DFT results

compound, system, theory, remark, result
neutral Si–O bond hydrolysis in SiF3–OSi(OSiH3)3 (SiO2 cluster model) in water, "extra explicit H2O: 3, medium: pure water, mechanism: associative", r2SCAN-D4/SMD//B3LYP-D4, this method missed its lab check, "Gibbs energy of the third intermediate relative to the separated reactants (adduct, 25 °C) 10.1 kJ/mol; Gibbs energy of the fourth transition state relative to the separated reactants (Si-O breaks, 25 °C) 25.7 kJ/mol; Gibbs energy of the product complex relative to the separated reactants (25 °C) 15.0 kJ/mol"
the aqueous cleavage of the Si-N bond of Si(NH2)(OH)2-NHSiH3 (a cluster model of silicon nitride) by water (helped by H3PO4), "3 further explicit waters, etchant at 1 mol/L, associative path", ωB97M-V/SMD//B3LYP-D4, this method missed its lab check, "Gibbs energy of the third intermediate relative to the separated reactants (adduct, 25 °C) -25.3 kJ/mol; Gibbs energy of the fourth transition state relative to the separated reactants (Si-N breaks, 25 °C) -7.4 kJ/mol; Gibbs energy of the product complex relative to the separated reactants (25 °C) -49.3 kJ/mol"
Ge–O bond cleavage in Ge(OH)3-OSiH3 (a cluster model of SiGe oxide) by H2SO4 in aqueous solution, "3 additional explicit water molecules, 1 M preassociated etchant, associative pathway", r2SCAN-D4/SMD//B3LYP-D4, this method missed its lab check, "Gibbs energy of the third intermediate relative to the separated reactants (adduct, 25 °C) 25.9 kJ/mol; Gibbs energy of the fourth transition state relative to the separated reactants (Ge-O breaks, 25 °C) 38.5 kJ/mol; Gibbs energy of the product complex relative to the separated reactants (25 °C) 32.9 kJ/mol"
Si–O bond cleavage in Si(NH2)3-OSiH3 (silicon oxynitride cluster model) via acid hydrolysis with H3O⁺ in water, "3 added explicit waters, c(etchant) = 1 mol/L, along the associative path", r2SCAN-D4/SMD//B3LYP-D4, this method missed its lab check, "Gibbs energy of the third intermediate relative to the separated reactants (adduct, 25 °C) -114.8 kJ/mol; Gibbs energy of the fourth transition state relative to the separated reactants (2 H transfers, 25 °C) -23.8 kJ/mol; Gibbs energy of the fourth intermediate relative to the separated reactants (adduct, 25 °C) -17.2 kJ/mol; Gibbs energy of the fifth transition state relative to the separated reactants (Si-O breaks, 25 °C) -12.9 kJ/mol; Gibbs energy of the product complex relative to the separated reactants (25 °C) -79.0 kJ/mol"
rupture of the Si–N bond of Si(OSiH3)2(NH2)-NHSiH3 (a model cluster for silicon oxynitride) by a water molecule with the aid of H3PO4 in aqueous solution, "3 added explicit waters, c(etchant) = 1 mol/L, along the associative path", r2SCAN-D4/SMD//B3LYP-D4, this method missed its lab check, "Gibbs energy of the third intermediate relative to the separated reactants (adduct, 25 °C) -21.8 kJ/mol; Gibbs energy of the fourth transition state relative to the separated reactants (2 H transfers, 25 °C) -22.2 kJ/mol; Gibbs energy of the fourth intermediate relative to the separated reactants (adduct, 25 °C) -28.6 kJ/mol; Gibbs energy of the fifth transition state relative to the separated reactants (Si-O breaks, 25 °C) 0.3 kJ/mol; Gibbs energy of the fifth intermediate relative to the separated reactants (adduct, 25 °C) -26.7 kJ/mol; Gibbs energy of the sixth transition state relative to the separated reactants (Si-N breaks, 25 °C) -0.6 kJ/mol"
Si-N bond breaking by H3PO4(aq) in a cluster model of polysilazane or H-rich silicon nitride (SiH(NH2)2-NHSiH3), "3 added explicit waters, c(etchant) = 1 mol/L, along the associative path", LC-ωPBE-D3(BJ)/SMD//B3LYP-D4, this method missed its lab check, "Gibbs energy of the third intermediate relative to the separated reactants (adduct, 25 °C) -52.8 kJ/mol; Gibbs energy of the fourth intermediate relative to the separated reactants (adduct, 25 °C) -90.6 kJ/mol; Gibbs energy of the fifth transition state relative to the separated reactants (Si-N breaks, 25 °C) -67.0 kJ/mol; Gibbs energy of the product complex relative to the separated reactants (25 °C) -102.5 kJ/mol"
reaction of Si(OH)3–OSi(OH)3 (model compound for SiO2) with HF and the H3O⁺ ion that cleaves the Si–O linkage in water, "3 additional explicit water molecules, 1 M preassociated etchant, associative pathway", DLPNO-CCSD(T)/CBS//B3LYP-D4 plus ωB97M-V/SMD solvation, this method missed its lab check, "Gibbs energy of the third intermediate relative to the separated reactants (adduct, 25 °C) 38.0 kJ/mol; Gibbs energy of the product complex relative to the separated reactants (25 °C) 7.6 kJ/mol"
aqueous cleavage of the Si-O bond of Si(OH)F2-OSiH3 (a cluster model of SiO2) by water (helped by acetic acid), "3 added explicit waters, c(etchant) = 1 mol/L, along the associative path", ωB97M-V/SMD//B3LYP-D4, this method missed its lab check, "Gibbs energy of the third intermediate relative to the separated reactants (adduct, 25 °C) 39.5 kJ/mol; Gibbs energy of the product complex relative to the separated reactants (25 °C) 23.1 kJ/mol"
aqueous cleavage of the Hf-O bond of Hf(OH)3-OZr(OH)3 (a cluster model of doped or mixed HfO2) by H3PO4, "3 additional explicit water molecules, 1 M etchant, pathway in which the metal first binds the incoming group", ωB97M-V/SMD//B3LYP-D4, "this method missed its lab check; includes the metal's uptake of water; the metal may hold too few waters; forms with a further bridge, which can be much lower, were left out", "Gibbs energy of the third intermediate relative to the separated reactants (with the bond whole and a new group other than water on the metal, 25 °C) -144.8 kJ/mol; Gibbs energy of the fourth intermediate relative to the separated reactants (with the bond whole and a new group other than water on the metal, 25 °C) -100.6 kJ/mol; Gibbs energy of the product complex relative to the separated reactants (25 °C) -56.2 kJ/mol"
Si–N bond rupture upon H3PO4 attack on the silicon nitride model compound Si(NH2)2F-NHSiH3 in aqueous media, "6 added explicit waters, c(etchant) = 1 mol/L, along the associative path", r2SCAN-D4/SMD//B3LYP-D4, this method missed its lab check, "Gibbs energy of the third intermediate relative to the separated reactants (adduct, 25 °C) -58.9 kJ/mol; Gibbs energy of the fourth transition state relative to the separated reactants (H transfer, 25 °C) -67.8 kJ/mol; Gibbs energy of the fourth intermediate relative to the separated reactants (adduct, 25 °C) -79.6 kJ/mol; Gibbs energy of the fifth intermediate relative to the separated reactants (adduct, 25 °C) -107.4 kJ/mol; Gibbs energy of the sixth transition state relative to the separated reactants (Si-N breaks, 25 °C) -77.7 kJ/mol; Gibbs energy of the product complex relative to the separated reactants (25 °C) -102.1 kJ/mol"
aqueous Si–N bond cleavage in SiF3-NHSiH3 (Si3N4 cluster model) by H2O with the assistance of H2SO4, "3 additional explicit water molecules, 1 M preassociated etchant, associative pathway", ωB97M-V/C-PCM//B3LYP-D4, this method missed its lab check, "Gibbs energy of the third intermediate relative to the separated reactants (adduct, 25 °C) -34.6 kJ/mol; Gibbs energy of the fourth intermediate relative to the separated reactants (adduct, 25 °C) -7.2 kJ/mol; Gibbs energy of the fifth transition state relative to the separated reactants (Si-O breaks and H transfer, 25 °C) 12.5 kJ/mol; Gibbs energy of the fifth intermediate relative to the separated reactants (adduct, 25 °C) -11.3 kJ/mol; Gibbs energy of the product complex relative to the separated reactants (25 °C) -40.1 kJ/mol"
reaction in water of the OH⁻ anion with the silicon nitride model compound Si(NH2)(OH)2-NH2 to break the Si–N bond, "3 added explicit waters, c(etchant) = 1 mol/L, along the associative path", LC-ωPBE-D3(BJ)/SMD//B3LYP-D4, this method missed its lab check, "Gibbs energy of the third intermediate relative to the separated reactants (adduct, 25 °C) 8.1 kJ/mol; Gibbs energy of the fourth transition state relative to the separated reactants (H transfer, 25 °C) 27.5 kJ/mol; Gibbs energy of the fourth intermediate relative to the separated reactants (adduct, 25 °C) 15.5 kJ/mol; Gibbs energy of the fifth intermediate relative to the separated reactants (adduct, 25 °C) 13.2 kJ/mol; Gibbs energy of the product complex relative to the separated reactants (25 °C) -43.5 kJ/mol"
the aqueous cleavage of the Si-N bond of SiF3-NHSiH3 (a cluster model of silicon nitride) by HF with acetic acid, "3 further explicit waters, etchant at 1 mol/L, its parts already together, associative path", r2SCAN-D4/SMD//B3LYP-D4, this method missed its lab check, "Gibbs energy of the third intermediate relative to the separated reactants (adduct, 25 °C) -55.0 kJ/mol; Gibbs energy of the fourth transition state relative to the separated reactants (Si-N breaks and H transfer, 25 °C) -18.1 kJ/mol; Gibbs energy of the product complex relative to the separated reactants (25 °C) -65.8 kJ/mol"
aqueous cleavage of the B-N bond of B(OH)2-NHB(NH2)2 (a cluster model of boron nitride) by F⁻, "3 added explicit waters, c(etchant) = 1 mol/L, along the associative path", DLPNO-CCSD(T)/CBS//B3LYP-D4 plus ωB97M-V/SMD solvation, this method missed its lab check, "Gibbs energy of the third intermediate relative to the separated reactants (adduct, 25 °C) 66.8 kJ/mol; Gibbs energy of the fourth transition state relative to the separated reactants (B-N breaks, 25 °C) 80.4 kJ/mol; Gibbs energy of the product complex relative to the separated reactants (25 °C) 12.9 kJ/mol"
Si-O scission by HF(aq) + H3O⁺(aq) in Si(OH)3-OTi(OH)3 (Ti silicate cluster), "3 additional explicit water molecules, 1 M preassociated etchant, associative pathway", ωB97M-V/C-PCM//B3LYP-D4, "this method missed its lab check; includes the metal's uptake of water; the metal may hold too few waters; forms with a further bridge, which can be much lower, were left out", "Gibbs energy of the third intermediate relative to the separated reactants (adduct, 25 °C) 11.5 kJ/mol; Gibbs energy of the fourth transition state relative to the separated reactants (Si-O breaks and H transfer, 25 °C) 52.9 kJ/mol; Gibbs energy of the product complex relative to the separated reactants (25 °C) -0.2 kJ/mol"
Si–O bond cleavage in SiF3-OAs(OH)2 (a cluster model of As-doped oxide) by OH⁻ in aqueous solution, "3 added explicit waters, c(etchant) = 1 mol/L, along the associative path", ωB97M-V/C-PCM//B3LYP-D4, this method missed its lab check, "Gibbs energy of the third intermediate relative to the separated reactants (adduct, 25 °C) -48.5 kJ/mol; Gibbs energy of the fourth intermediate relative to the separated reactants (adduct, 25 °C) -26.0 kJ/mol; Gibbs energy of the product complex relative to the separated reactants (25 °C) -82.9 kJ/mol"
wet-etch step in which aqueous OH⁻ breaks the Ge-O bond of the GeO2 cluster model GeCl2(OH)-OGeH3, "3 added explicit waters, c(etchant) = 1 mol/L, along the associative path", LC-ωPBE-D3(BJ)/SMD//B3LYP-D4, this method missed its lab check, "Gibbs energy of the third intermediate relative to the separated reactants (adduct, 25 °C) -18.1 kJ/mol; Gibbs energy of the fourth transition state relative to the separated reactants (Ge-O breaks, 25 °C) -12.1 kJ/mol; Gibbs energy of the product complex relative to the separated reactants (25 °C) -53.9 kJ/mol"
reaction in water of the H2F3⁻ anion with the silicon nitride model compound Si(NH2)2(OH)-NHSiH3 to break the Si–N bond, "3 added explicit waters, c(etchant) = 1 mol/L, along the associative path", ωB97M-V/C-PCM//B3LYP-D4, this method missed its lab check, "Gibbs energy of the third intermediate relative to the separated reactants (adduct, 25 °C) -63.7 kJ/mol; Gibbs energy of the fourth intermediate relative to the separated reactants (adduct, 25 °C) -17.7 kJ/mol; Gibbs energy of the fifth transition state relative to the separated reactants (H transfer, 25 °C) -11.0 kJ/mol; Gibbs energy of the fifth intermediate relative to the separated reactants (adduct, 25 °C) -24.2 kJ/mol; Gibbs energy of the sixth transition state relative to the separated reactants (Si-N breaks, 25 °C) -15.5 kJ/mol; Gibbs energy of the product complex relative to the separated reactants (25 °C) -62.5 kJ/mol"
aqueous cleavage of the Al-O bond of Al(OH)2(H2O)-OSi(OH)3 (a cluster model of a silicate of Al) by HF2⁻ with NH4⁺, "extra explicit H2O: 3, etchant: 1 mol/L, preassociated, pathway: metal binds incoming ligand first", ωB97M-V/SMD//B3LYP-D4, "this method missed its lab check; includes the metal's uptake of water; the metal may hold too few waters; forms with a further bridge, which can be much lower, were left out", "Gibbs energy of the third intermediate relative to the separated reactants (with the bond whole and a new group other than water on the metal, 25 °C) -46.4 kJ/mol; Gibbs energy of the product complex relative to the separated reactants (25 °C) -56.3 kJ/mol"
the aqueous cleavage of the Ga-O bond of Ga(OH)2(H2O)-OGa(OH)2(H2O) (a cluster model of Ga2O3) by HO2⁻ (keeping its O-O bond), "3 further explicit waters, etchant at 1 mol/L, a path on which the metal first binds the new group", ωB97M-V/C-PCM//B3LYP-D4, "this method missed its lab check; includes the metal's uptake of water; the metal may hold too few waters; forms with a further bridge, which can be much lower, were left out", "Gibbs energy of the third intermediate relative to the separated reactants (with the bond whole and a new group other than water on the metal, 25 °C) -74.9 kJ/mol; Gibbs energy of the fourth transition state relative to the separated reactants (Ga-O breaks, 25 °C) -41.2 kJ/mol; Gibbs energy of the product complex relative to the separated reactants (25 °C) -48.9 kJ/mol"
reaction in water of the NH2O⁻ anion with the silicon nitride model compound SiF3-NHSiH3 to break the Si–N bond, "3 added explicit waters, c(etchant) = 1 mol/L, along the associative path", r2SCAN-D4/SMD//B3LYP-D4, this method missed its lab check, "Gibbs energy of the third intermediate relative to the separated reactants (adduct, 25 °C) -28.8 kJ/mol; Gibbs energy of the fourth intermediate relative to the separated reactants (adduct, 25 °C) -49.1 kJ/mol; Gibbs energy of the fifth intermediate relative to the separated reactants (adduct, 25 °C) -78.1 kJ/mol; Gibbs energy of the product complex relative to the separated reactants (25 °C) -88.3 kJ/mol"
aqueous Si-N bond-breaking etch reaction between two HF molecules and the SiF3-N(SiH3)2 cluster model of SiN_x, "3 additional explicit water molecules, 1 M preassociated etchant, associative pathway", r2SCAN-D4/SMD//B3LYP-D4, this method missed its lab check, "Gibbs energy of the third intermediate relative to the separated reactants (adduct, 25 °C) -23.4 kJ/mol; Gibbs energy of the fourth transition state relative to the separated reactants (Si-N breaks and 2 H transfers, 25 °C) -6.1 kJ/mol; Gibbs energy of the product complex relative to the separated reactants (25 °C) -59.3 kJ/mol"
aqueous-phase reaction of HF2⁻ with Si(OH)F2-SiH3 (Si cluster model) that breaks the Si-Si bond, "3 added explicit waters, c(etchant) = 1 mol/L, along the associative path", LC-ωPBE-D3(BJ)/SMD//B3LYP-D4, this method missed its lab check, "Gibbs energy of the third intermediate relative to the separated reactants (with the bond broken and a new group on the center, 25 °C) 50.9 kJ/mol; Gibbs energy of the fourth intermediate relative to the separated reactants (with the bond broken and a new group on the center, 25 °C) 55.3 kJ/mol; Gibbs energy of the product complex relative to the separated reactants (25 °C) -113.9 kJ/mol"
H3PO4-aided aqueous reaction of water with the SiCN model cluster Si(NH2)3-N(CH3)2 that breaks the Si–N bond, "3 added explicit waters, c(etchant) = 1 mol/L, along the associative path", r2SCAN-D4/SMD//B3LYP-D4, this method missed its lab check, "Gibbs energy of the third intermediate relative to the separated reactants (adduct, 25 °C) -105.0 kJ/mol; Gibbs energy of the fourth transition state relative to the separated reactants (Si-O breaks, 25 °C) -50.4 kJ/mol; Gibbs energy of the fourth intermediate relative to the separated reactants (adduct, 25 °C) -99.6 kJ/mol; Gibbs energy of the fifth transition state relative to the separated reactants (H transfer, 25 °C) -93.0 kJ/mol; Gibbs energy of the fifth intermediate relative to the separated reactants (adduct, 25 °C) -95.3 kJ/mol; Gibbs energy of the sixth transition state relative to the separated reactants (Si-N breaks, 25 °C) -64.6 kJ/mol"